Computed values

Crystal  Space group  System  Method  Remark  Result  experimental value
SiGe  R-3m  -  DFT (LDA)  -  calculated band gap 0.32 eV  Si0.5Ge0.5 (alloy, amorphous): optical gap 1.45 eV (film, hydrogenated a-Si,Ge:H, about 50 at.% Ge, glow discharge, Tauc plot)
Ag3SBr  Fmm2  -  optB88-vdW  doubtful: it includes the strain energy of another functional's geometry  ΔE (vs. R3 phase) 7.59 meV/atom  -
SnSSe  -  two-dimensional crystal  DFT-HSE06  -  electron affinity χ 5.20 eV  -
CdAs  Pbca  +1.6% biaxial strain in the (001) plane  WC  doubtful: the gap is so narrow that the bands may be crossed or inverted  calculated minimum direct band gap 0.260 eV  -
As<sub>2</sub>K<sub>2</sub>Ti  Ibam, #72  -  PET-OMAD-S (machine-learned potential)  without LO-TO splitting  ω$_{max}$(Γ) 373 cm⁻¹  -
orthorhombic ZnHgCdSe$_3$  Imm2, no. 44  -  SevenNet-l3i5 (machine-learned potential)  -  bulk elastic modulus 47 GPa  -
tetragonal GeSb$_2$S$_4$  I$\bar{4}$m2, no. 119  -  DFT (LDA)  -  E$_f$ -0.23 eV per atom  -
CrGeO3  R-3  -  DFT-HSE06  -  calculated minimum direct band gap 1.982 eV; largest atomic spin magnetic moment 2.839 μ_B  -
tetragonal TiNbSr$_2$O$_6$  P4/mmm, no. 123  (001)-plane biaxial strain: +1.5%  DFT-PBEsol  -  mean atomic volume 12.7 Å3/atom  -
orthorhombic Al$_2$Ni$_2$CoTi  Amm2, no. 38  [010] axis strained uniaxially by +1.6%  DFT-r2SCAN  -  a-axis length 4.069 Å; lattice parameter b 4.114 Å; c-axis lattice parameter 8.890 Å; volumetric mass density 6.207 g/cc; average nearest-neighbor distance 2.421 Å; shortest Ti nearest-neighbour distance 2.472 Å  -
hexagonal WN  P6$_3$mc, no. 186  -  DFT-PBEsol  -  electronic DOS in a window of about ±0.2 eV centered on the Fermi energy 0.668 states/eV per atom  -
monoclinic ordered Hf$_{0.5}$Zr$_{0.5}$O$_2$  Pc, no. 7  -  SCAN  -  directionally averaged hole effective mass (harmonic mean) 1.971 m0  -
CaSrTi2O6  Amm2  -2% biaxial strain in the (001) plane  DFT-r2SCAN  -  directionally averaged hole effective mass (harmonic mean) 1.260 m0; mean in-plane stress (negative in compression) -7.990 GPa  -
tetragonal TiZrHf$_2$O$_8$  P$\bar{4}$2m, no. 111  (001)-plane biaxial strain: -2.4%  DFT-PBEsol  -  electron effective mass 2.11 m0  -
hexagonal GaInTe$_3$  P6$_3$/mmc, no. 194  -  PET-OMAD-S (machine-learned potential)  -  mean atomic volume 31.3 Å3/atom  -
rutile MgF2  P42/mnm  -3.6% biaxial strain in the (001) plane, other dimensions held  DFT-PBE  -  calculated minimum direct band gap 7.518 eV  unstrained MgF2 (P42/mnm): optical gap 11.8 eV (single crystal)